First-principles data

According to r2SCAN, Nb2TiSiC4 [P3m1, no. 156] (remark: without LO-TO splitting) has a top zone-centre optical mode of 715 cm-1.
According to PET-OMAD-S (machine-learned potential), Ba3Zn3SbAs2H3 [R3] (remark: without LO-TO splitting) has a top zone-centre optical mode of 1158 cm-1.